First-principles data

DFT-HSE06 predicts that Zr2C (Fd-3m) (on the lattice of Ti2C) has a calculated band gap of 0.00 eV. DFT-r2SCAN gives Ga2AlNAs2 (P3m1) a density of states within about 0.2 eV of the Fermi level of 0.078 states/eV per atom. DFT (LDA) gives FeCoAl2 (Fm-3m) (at 15 GPa) a volume of 10.4 Å³ per atom. DFT-r2SCAN predicts that LaRu2Ge2 (I4/mmm) (on the lattice of LaCo2Ge2) has a mean distance to the nearest neighbour of 2.541 Å and a mean distance from the Ru site to its 4 nearest neighbours of 2.391 Å.